| crystal | space group | system | functional | energy difference ΔE with respect to the unstrained lattice [meV/atom] | average of the two in-plane principal stresses (tension taken as positive) [GPa] |
|---|---|---|---|---|---|
| In2Ga2PSb3 | P3m1 | -2.4% biaxial strain in the (0001) plane, other dimensions held | HSE06 | 13.46 | -3.246 |